DFT results

formula & system & functional & remark & ΔE(S_Rh–V_Rh) vs. the lowest-energy S configuration there [eV] \\
\hline
S diffusion along the coincidence interface of Rh(111) with bcc Ta(110) & 6:5 surface unit cells, twist angle 19.5°, in-plane strain in Ta of -0.4% and -2.4% & r2SCAN meta-GGA & this method missed its lab check; an idealized interface; may depend on the cell's width; metastable, as the host can rebuild around the defect & 0.75 \\